Within r2SCAN+rVV10, AgAsSe (#166) is found to have a magnetic moment of 0.0 Bohr magnetons per atom.
Within r2SCAN+D4, HCl (#129) is found to have a volumetric mass density of 1.49 g/cm^3 and a decomposition energy (negative if stable) of 37 meV atom⁻¹. As measured, HCl (solid) has a density of 1.503 g/cm³ (78 K).
Li4(OH)2Se (#12) was studied in r2SCAN+D4, where its magnetic moment equals 0.0 Bohr magnetons per atom.
Within r2SCAN+rVV10, for one domain at 0 K, RaSrMg2S4 (Cm) is found to have a magnitude of the longitudinal piezoelectric coefficient d33 along c of 9.3 pC/N.